Pd$_{3}$Co$_{3}$Fe$_{2}$ (P4mm) / PET-OMat-S (machine-learned potential) / Voigt–Reuss–Hill shear modulus: 71.27 GPa / modulus of elasticity (Hill average): 181.5 GPa / C$_{11}$: 186.5 GPa / C$_{12}$: 99.37 GPa / C$_{13}$: 109.3 GPa / C$_{33}$: 192.8 GPa
Al$_{2}$GaN$_{3}$ (P3m1), under biaxial strain of -3% in the (0001) plane, other dimensions fixed / GLLB-SC / m$_{e}$*: 0.34 m_e
WSnO$_{5}$ (Pm), +1% biaxial strain parallel to (001) / DFT-PBEsol / cell parameter a: 3.834 angstrom / length of lattice vector b: 3.815 angstrom / lattice parameter c: 6.752 angstrom / volumetric mass density: 6.529 g/cm3 / nearest-neighbor distance averaged over all atoms: 1.899 angstrom / shortest O–neighbor distance in the first coordination shell: 1.798 angstrom
Hg$_{2}$TeS (P4/mmm) / DFT-r2SCAN (remark: doubtful) / DOS within ~0.2 eV of E$_{F}$: 0.586 states/eV per atom / avg. Fermi velocity v$_{F}$: 5.540 10⁵ m/s